At the r2SCAN level, Na4Cl3F [Pm-3m] (remark: doubtful: it includes the strain energy of another functional's geometry) shows a formation energy referenced to the Fm-3m phases of NaCl and NaF of 91.98 meV/atom.